DFT results

MnSc2O4 (space group #227)
functional: r2SCAN, for its lowest face
surface formation energy per unit area: 1.23 J m⁻²
E_vac − E_VBM for this surface: 4.78 eV